{"compound": "InGa6P7", "space_group": "Imm2", "method": "DFT-r2SCAN", "harmonic average of the effective mass of holes over crystal directions [m_e]": 0.277, "G_Hill [GPa]": 53.31, "Hill Young's modulus E_H [GPa]": 132.0, "isotropic Poisson ratio (VRH)": 0.238, "calculated Vickers hardness (empirical relation) [GPa]": 8.049}